r2SCAN+rVV10 gives a C atom (in C4H13N2OSn; bonded to 3 H and N; C-N 1.46 Å; one of 2 alike) of the adsorbed product of the step O-Sn(NMe2)3* + H2O → O-Sn(NMe2)2(OH)* + HNMe2 (earlier: Sn(NMe2)4 binds at O-H and loses NMe2 as HNMe2) on amorphous InGaZnO4 with a surface OH density of 6.9 nm⁻² (adsorbate coverage of 0.86 per nm²) (remark: one small patch, and a learned potential made the glass; the surface is metastable, as it has a lower form; the product may have lower forms) a min. C-H bond distance of 1.09 Å, a maximum C–H bond length of 1.10 Å and a height along the surface normal, measured from the adsorbate-free slab's topmost heavy atom of 3.0 Å.